First-principles data

[DD-PBE0 on HSE06 geometries] GaN, Zn atom occupying a Ga lattice site next to a Fe atom occupying a Ga lattice site (ZnGa–FeGa), charge -1, spin 5/2, about Cs symmetry, nucleus: Ga with 4 N at 1.91 to 1.96 Å, 3.19 Å from the atom with the most spin, mean of 2 alike: ⁶⁹Ga nuclear quadrupole coupling eQV_zz/h = -11.0 MHz, Voronoi spin population of the atom = 0.009 electrons
[PBEsol on HSE06 geometries] β-Ga2O3 (C2/m), Sb atom occupying a Ga lattice site (SbGa), charge +1, spin 1/2, on the Ga site with 6 O at a mean 2.00 Å, about Cs symmetry, nucleus: Ga with 4 O at 1.82 to 1.89 Å, 3.51 Å from the atom with the most spin, mean of 3 alike (remark: this charge is never the stable one): ⁶⁹Ga nuclear quadrupole coupling eQV_zz/h = 20.6 MHz, Voronoi spin population of the atom = 0.005 electrons